Simulation summary

## CuTiAu₄ (Amm2), SL with (m, n) = (1, 1)
EAM (force field) results
average volume per atom: 16.5 Å³ per atom

## Co₂WNbTa₂Ti₂ (P-4m2), SL with (m, n) = (1, 1)
DFT (PBEsol) results
average volume per atom: 14.8 Å³ per atom

## GaCuZr (P6₃/mmc)
HSE06 hybrid DFT results
average volume per atom: 16.7 Å³ per atom

## InScTe₂ (R3m)
SG4 results
average volume per atom: 28.7 Å³ per atom

## ZrNbMo2Si2 (Pmn21)
DFT (PBEsol) results
average volume per atom: 15.8 Å³ per atom

## TiZrSe₂S₂ (Cm), SL with (m, n) = (1, 1)
rVV10 results
average volume per atom: 22.9 Å³ per atom

## CoPt3Al2 (Cm)
EAM (force field) results
remark: doubtful: it relaxed to a cell whose proportions differ from the given one's by over 8%
average volume per atom: 14.4 Å³ per atom

## Hf2V2FeRuNi2 (Pmm2), 1 + 1 superlattice
DFT (PBEsol) results
average volume per atom: 13.8 Å³ per atom

## V₂Zr₂GeSi (P4mm)
DFT (PBEsol) results
average volume per atom: 16.2 Å³ per atom

## Sn₂Au₃Ag₃ (Pmn2₁), SL with (m, n) = (2, 2)
DFT (PBEsol) results
average volume per atom: 18.4 Å³ per atom

## SnTi₃ (Pm-3m)
MACE-MPA-0 (machine-learned potential) results
average volume per atom: 18.0 Å³ per atom

## Cu₂NaKSe₂ (P-3m1)
optB88-vdW results
average volume per atom: 22.1 Å³ per atom

## ZrHfSc₂N₄ (P4/mmm), SL with (m, n) = (2, 2)
PET-OMAD-S (machine-learned potential) results
average volume per atom: 11.3 Å³ per atom

## Y2AuPb (P21/m)
DFT (PBEsol) results
average volume per atom: 25.7 Å³ per atom

## NiRh₂W (I4/mmm)
DFT (PBEsol) results
average volume per atom: 13.2 Å³ per atom

## YSiGe (P2/c), 2 + 2 superlattice
HSE06 hybrid DFT results
average volume per atom: 20.4 Å³ per atom